DFT results

We ran HSE06 hybrid DFT on diffusion of interstitial Zr in α-quartz SiO$_2$ (space group P3$_2$21) (path: the lowest for long-range travel along one line, charge +2) (remark: not checked against measurements) and found that its migration barrier is 0.38 eV and its ΔV$_m$ (> 0 if the migration barrier rises under compression) is 9.5 Å³. We ran r2SCAN meta-GGA on diffusion of the interstitial O along the Σ3 (111)[1-10] symmetric tilt grain boundary in CsCl-type RhAl (remark: not checked against measurements) and found that its ΔE$_m$ ([1$\bar{1}$0]) is 0.41 eV, its ΔE$_m$ ([11$\bar{2}$]) is 0.41 eV, its lowest-direction migration energy relative to bulk is -0.04 eV and its migration barrier in the easiest direction minus the bulk's, plus the segregation energy is -1.30 eV. When a Re monovacancy (VRe) in ReAl$_6$ (space group Cmcm) is calculated with RPBE (remark: the same calculation in r2SCAN missed its lab check on diffusion in compounds; a lower path may exist; may not be converged with the cell's size), the activation energy for migration along [100] is 4.00 eV, the activation energy for diffusion along a (formation + migration), stoichiometric crystal at 300 °C is 5.06 eV, the migration barrier along b is 4.00 eV, the activation energy for diffusion along b (formation + migration), stoichiometric crystal at 300 °C is 5.06 eV, the activation energy for migration along [001] is 4.15 eV and the Q∥c (formation plus migration), stoichiometric crystal at 300 °C is 5.21 eV. We ran DFT (PBEsol) on the Cu adatom on fcc Cu(311) (bigger slab supercell, 165 atomic sites, without reconstruction) (remark: the same calculation in r2SCAN missed its lab check) and found that its migration energy E$_m$ for motion along [0$\bar{1}$1] is 0.35 eV and its activation energy for migration across [0$\bar{1}$1] is 1.00 eV. When diffusion of interstitial C in zincite (ZnO) (path: the lowest for long-range travel within one plane, charge +4) is calculated with r2SCAN meta-GGA (remark: not checked against measurements), the migration barrier is 1.59 eV. We ran DFT (PBEsol) on diffusion of the W$_{\mathrm{Mo}}$-V$_{\mathrm{Mo}}$ complex in body-centered cubic Mo (path: the lowest for long-range travel) and found that its migration barrier is 1.54 eV. When vacancy-mediated Mo diffusion in Ti$_5$Si$_3$ (space group P6$_3$/mcm) (replacing titanium, with a titanium-site vacancy as its partner) is calculated with optB86b-vdW on r²SCAN geometries (remark: not checked against measurements; a lower path may be missing; activation energies built on it missed their lab check), the migration barrier E$_m$ (∥ [001]) is 3.03 eV, the upper-bound activation energy for migration in three dimensions is 4.03 eV and the energy of the highest solute–vacancy exchange transition state above the lowest-energy solute–vacancy pair is 2.66 eV. When diffusion of interstitial Ru in TaSi$_2$ (space group P6$_2$22) is calculated with RPBE on r²SCAN geometries (remark: not checked against measurements), the migration barrier E$_m$ (∥ [100]) is 2.02 eV, the migration energy for three-dimensional diffusion is 2.15 eV and the formation energy of the highest transition state for Ru migration, referenced to bulk Ru is 4.56 eV. When a Si monovacancy (VSi) in W$_5$Si$_3$ (space group I4/mcm) is calculated with RPBE (remark: the same calculation in r2SCAN missed its lab check on diffusion in compounds), the activation energy for migration along [001] is 1.06 eV and the Q∥c (formation plus migration), stoichiometric crystal at 300 °C is 1.62 eV. When diffusion of the Cu$_{\mathrm{Au}}$-V$_{\mathrm{Au}}$ complex in fcc Au (path: the lowest for long-range travel) is calculated with RPBE, the migration barrier is 0.49 eV. We ran RPBE on interstitial Ni (Ni$_{\mathrm{i}}$) in Al$_3$Ni$_2$ (space group P$\bar{3}$m1) (remark: the same calculation in r2SCAN missed its lab check on diffusion in compounds; a lower path may exist) and found that its activation energy for migration along [001] is 4.59 eV and its Q∥c (formation plus migration), stoichiometric crystal at 300 °C is 5.11 eV. We ran DFT (PBEsol) on diffusion of interstitial Cu in BN (space group F$\bar{4}$3m) (path: the lowest for long-range travel, charge +1) (remark: not checked against measurements) and found that its migration barrier is 0.48 eV, its ΔV$_m$ (> 0 if the migration barrier rises under compression) is -1.1 Å³, its rate of change of the diffusion barrier with equibiaxial tensile strain in the (001) plane is 40 meV/%, its lower limit over orientations of the slope of hopping barrier versus tensile strain, uniaxial loading along [110] is -109 meV/% and its maximum strain derivative of the migration barrier over orientations, uniaxial stress along [110] (tensile strain positive) is 151 meV/%. When the Si vacancy on Si/Ti-terminated FeB-type TiSi(110) (ideal cut) is calculated with DFT (PBEsol) (remark: the same calculation in r2SCAN missed its lab check on pure metals' adatoms; a lower path may exist; uses lower magnetic states in which it wasn't relaxed; another, rearranged cut of this plane is lower; this ideal face wouldn't be stable in equilibrium; the path runs obliquely to this direction), the migration energy E$_m$ for motion along [001] is 1.69 eV, the total activation energy of diffusion (E$_{form}$ + E$_{mig}$) in the [001] direction, stoichiometric crystal at 300 °C is 3.41 eV, the activation energy for migration across [001] is 1.69 eV and the E$_f$ + E$_m$, diffusion ⊥ [001], stoichiometric, 300 °C is 3.41 eV. When vacancy-mediated Co diffusion in TiB$_2$ (space group P6/mmm) (replacing titanium, with a titanium-site vacancy as its partner) is calculated with r2SCAN meta-GGA (remark: not checked against measurements; activation energies built on it missed their lab check), the barrier to migration parallel to the (001) plane is 5.03 eV, the upper-bound activation energy for migration in three dimensions is 8.74 eV and the energy of the highest solute–vacancy exchange transition state above the lowest-energy solute–vacancy pair is 2.17 eV. We ran DFT (PBEsol) on diffusion of interstitial N in hcp Ru (path: the lowest for long-range travel along one line) and found that its migration barrier is 1.07 eV. We ran RPBE on r²SCAN geometries on diffusion of interstitial Co in Ta$_4$N$_5$ (space group I4/m) (remark: not checked against measurements; a lower path may be missing) and found that its migration energy for three-dimensional diffusion is 4.12 eV and its formation energy of the highest transition state for Co migration, referenced to bulk Co is 6.45 eV. When diffusion of interstitial C in rock-salt MgO (path: the lowest for long-range travel, charge 0) is calculated with r2SCAN meta-GGA (remark: not checked against measurements), the migration barrier is 2.90 eV and the ΔV$_m$ (> 0 if the migration barrier rises under compression) is 0.9 Å³. We ran DFT (PBEsol) on a Lu monovacancy (VLu) in LuSi (space group Cmcm) (remark: the same calculation in r2SCAN missed its lab check on diffusion in compounds) and found that its activation energy for migration along [100] is 2.26 eV, its activation energy for diffusion along a (formation + migration), stoichiometric crystal at 300 °C is 4.51 eV, its migration barrier along b is 2.94 eV, its activation energy for diffusion along b (formation + migration), stoichiometric crystal at 300 °C is 5.19 eV, its activation energy for migration along [001] is 2.26 eV and its Q∥c (formation plus migration), stoichiometric crystal at 300 °C is 4.51 eV. We ran optB86b-vdW on r²SCAN geometries on vacancy-mediated Al diffusion in NbN (space group P$\bar{6}$m2) (replacing niobium, with a niobium-site vacancy as its partner) (remark: not checked against measurements; activation energies built on it missed their lab check) and found that its barrier to migration parallel to the (001) plane is 2.83 eV, its upper-bound activation energy for migration in three dimensions is 3.53 eV and its energy of the highest solute–vacancy exchange transition state above the lowest-energy solute–vacancy pair is 1.01 eV. When diffusion of interstitial Cu in TaC (space group Fm$\bar{3}$m) is calculated with r2SCAN meta-GGA (remark: not checked against measurements), the migration energy for three-dimensional diffusion is 2.39 eV and the formation energy of the highest transition state for Cu migration, referenced to bulk Cu is 8.71 eV. When silicon-on-palladium-site plus palladium monovacancy pair in Pd$_2$Si (space group P$\bar{6}$2m) is calculated with RPBE (remark: the same calculation in r2SCAN missed its lab check on diffusion in compounds; its lowest form is 2 × Pd vacancy plus Si interstitial; a lower path may exist; may depend on the cell's size; the crystal distorts easily, so it may depend on the cell), the activation energy for migration along [001] is 1.26 eV, the migration barrier along the c axis relative to the lowest metastable state on the path is 1.14 eV and the E$_{TS}$ for migration along [001], with the unreconstructed defect as the energy zero is 0.88 eV. When diffusion of the Ni vacancy in bulk NiSi2 is calculated with r2SCAN meta-GGA (remark: this method missed its lab check), the migration energy is 2.23 eV. When vacancy-mediated Na diffusion in AlNi (space group Pm$\bar{3}$m) (replacing nickel, with a nickel-site vacancy as its partner) is calculated with RPBE on r²SCAN geometries (remark: not checked against measurements; an upper bound; activation energies built on it missed their lab check), the migration energy for three-dimensional diffusion is 2.46 eV and the energy of the highest solute–vacancy exchange transition state above the lowest-energy solute–vacancy pair is 1.05 eV. When diffusion of the La$_{\mathrm{Al}}$-V$_{\mathrm{Al}}$ complex in w-AlN (path: the lowest for long-range travel within one plane, charge -3) is calculated with HSE06 hybrid DFT (remark: not checked against measurements), the migration barrier is 3.34 eV, the ΔV$_m$ (> 0 if the migration barrier rises under compression) is 1.5 Å³, the rate of change of the diffusion barrier with equibiaxial tensile strain in the (001) plane is 106 meV/%, the lower limit over orientations of the slope of hopping barrier versus tensile strain, uniaxial loading along [100] is -24 meV/% and the maximum strain derivative of the migration barrier over orientations, uniaxial stress along [100] (tensile strain positive) is 79 meV/%. We ran HSE06 on r²SCAN geometries on Cu migration by the vacancy mechanism in V2AlC (space group P63/mmc) (on Al's site, paired with a vacancy of Al) (remark: not checked against measurements; a hybrid on so coarse a k-mesh is unreliable in a metal; activation energies built on it missed their lab check) and found that its barrier to migration parallel to the (001) plane is 0.82 eV. We ran r2SCAN meta-GGA on Sn migration by the interstitial mechanism in 4H-SiC (space group P63mc) (path: the lowest for long-range travel within one plane, charge +2) (remark: not checked against measurements) and found that its migration barrier is 3.64 eV. When W migration by the vacancy mechanism in Mo2C (space group Pbcn) (on Mo's site, paired with a vacancy of Mo, axes a < c < b) is calculated with optB86b-vdW on r²SCAN geometries (remark: not checked against measurements; activation energies built on it missed their lab check), the barrier to migration parallel to the (010) plane is 2.71 eV, the upper-bound activation energy for migration in three dimensions is 2.97 eV and the energy of the highest solute–vacancy exchange transition state above the lowest-energy solute–vacancy pair is 2.71 eV. We ran HSE06 hybrid DFT on diffusion of the F$_{\mathrm{O}}$-V$_{\mathrm{O}}$ complex in monoclinic ZrO$_2$ (space group P2$_1$/c) (path: the lowest for long-range travel within one plane, charge +3) (remark: the pair may not be bound; not checked against measurements) and found that its migration barrier is 1.35 eV. We ran PBEsol on r²SCAN geometries on Ag migration by the vacancy mechanism in TaN (space group P-6m2) (on N's site, paired with a vacancy of N) (remark: not checked against measurements; an upper bound; activation energies built on it missed their lab check) and found that its barrier to migration parallel to the (001) plane is 3.49 eV, its upper-bound activation energy for migration in three dimensions is 4.67 eV and its energy of the highest solute–vacancy exchange transition state above the lowest-energy solute–vacancy pair is 1.28 eV. We ran DFT (PBEsol) on diffusion of the Mg$_{\mathrm{In}}$-V$_{\mathrm{In}}$ complex in bixbyite In$_2$O$_3$ (path: the lowest for long-range travel, charge -4) (remark: the pair may not be bound; not checked against measurements) and found that its migration barrier is 1.86 eV. When vacancy-mediated Au diffusion in Ti$_2$N (space group P4$_2$/mnm) (replacing titanium, with a titanium-site vacancy as its partner) is calculated with PBEsol on r²SCAN geometries (remark: not checked against measurements; activation energies built on it missed their lab check), the migration barrier E$_m$ (∥ [001]) is 2.42 eV, the upper-bound activation energy for migration in three dimensions is 2.79 eV and the energy of the highest solute–vacancy exchange transition state above the lowest-energy solute–vacancy pair is 1.00 eV. When the Al vacancy on Al-terminated D023 Al3Zr(101) (most stable termination, unreconstructed) is calculated with RPBE (remark: the same calculation in r2SCAN missed its lab check on pure metals' adatoms), the migration energy E$_m$ for motion along [010] is 0.56 eV and the total activation energy of diffusion (E$_{form}$ + E$_{mig}$) in the [010] direction, stoichiometric crystal at 300 °C is 0.90 eV.